Simulation summary

the reaction Ru(cymene)(chd)* → Ru(cyclo[CH2CHCHCHCHCH])(cymene)* + H* on Ru(0001) precovered with 3.8 NH per nm², 1.59 nm² cell, chd: 1,3-cyclohexadiene, cymene: p-cymene
functional: optB88-vdW//rev-vdW-DF2
remark: the same calculation in rev-vdW-DF2 missed its lab check on clean surfaces' barriers; any barrier to entering the layer is left out
transition-state energy relative to the gas-phase reactant: -0.19 eV

the reaction HCOOH* → HCOO* + H* on Mo(110) precovered with 5.3 Br per nm², 1.12 nm² cell
functional: r2SCAN+rVV10//rev-vdW-DF2
remark: the same calculation in rev-vdW-DF2 missed its lab check on clean surfaces' barriers; the layer rearranges into a higher form than its reference, and a lower one may exist; any barrier to entering the layer is left out
transition-state energy relative to the gas-phase reactant: -0.70 eV

dissociation of adsorbed NH3 into adsorbed NH2 and H on the Ir(111) surface precovered with 1.9 MeCp ligands per nm², periodic surface cell of 1.61 square nanometres
functional: r2SCAN+rVV10//rev-vdW-DF2
remark: the same calculation in rev-vdW-DF2 missed its lab check on clean surfaces' barriers; any barrier to entering the layer is left out
transition-state energy relative to the gas-phase reactant: 0.13 eV

the reaction Rh(acac)(cod)* → Rh(CH3C(O)CHC(CH2)O)(cod)* + H* on Rh(111) precovered with 2.5 CH3 per nm², 1.57 nm² cell, acac: acetylacetonate, cod: 1,5-cyclooctadiene
functional: rev-vdW-DF2
remark: this method missed its lab check on clean surfaces' barriers; the search may have missed a lower arrangement of the layer; any barrier to entering the layer is left out
transition-state energy relative to the gas-phase reactant: -2.02 eV

surface reaction SiH3N(CH3)2_ad → SiH2N(CH3)2_ad + H_ad on Si-terminated MoSi2(112) (tetragonal phase) in the presence of 12.1 coadsorbed O per nm², periodic surface cell of 1.24 square nanometres
functional: rev-vdW-DF2
remark: this method missed its lab check on clean surfaces' barriers; the layer has a lower arrangement that the search missed; the surface itself rearranges; may include a further rebuilding of the surface; any barrier to entering the layer is left out
transition-state energy relative to the gas-phase reactant: -0.06 eV

the reaction SiH2Cl2* → SiH2Cl* + Cl* on Si-terminated C54-TiSi2(111) precovered with 8.8 Br per nm², 1.36 nm² cell
functional: RPBE//rev-vdW-DF2
remark: the layer has a lower arrangement that the search missed; the surface itself rearranges; counts from the reactant's rearranged layer; the top may be too high, as its layer is in a higher form than the reactant's; the search may have missed a lower arrangement of the layer; may include a further rebuilding of the surface; the layer is metastable; only an estimate, as no saddle converged
transition-state energy relative to the gas-phase reactant: 4.13 eV